formula; space group; system; functional; result
β-TaNO; P2₁/c; rhenium at the tantalum position, 1 of 8 replaced; DFT-r2SCAN; "lattice parameter along the a axis 4.988 Å; lattice constant b 5.027 Å; cell length c 5.185 Å; average distance from the dopant site to its 7 nearest neighbors 2.076 Å; relative variation of the volume per atom -0.473 %"
CaPd₆Cu₆; C2/m; -; SG4; electronic DOS in a window of about ±0.4 eV centered on the Fermi energy 0.410 states/eV per atom